Simulation summary

At the RPBE level, the interstitially B-doped (101) twin boundary in MnP-type NiSi (solute coverage 0.99 atoms/nm²) (remark: not checked against measurements; a lower structure may exist) shows a segregation energy at the most favourable site relative to the corresponding bulk NiSi site, negative if bound of -1.91 eV.